Crystal & Space group & Method & Remark & Result \\
\hline
CoYSi & #62 & r2SCAN meta-GGA & - & volume 17 Å³/atom \\
Rb2NiP2 & Cmcm & r²SCAN+rVV10 & without LO-TO splitting & top optical phonon 504 cm-1 \\
Ga3Cs & #119 & r²SCAN with independent particles and r²SCAN's gap, where absorption reaches 1 per μm & by direct transitions alone, 0.24 eV above the indirect gap & photon energy at which absorption reaches 1 per μm 0.55 eV \\
Cd2Yb & #191 & r2SCAN meta-GGA & - & volume 25 Å³/atom \\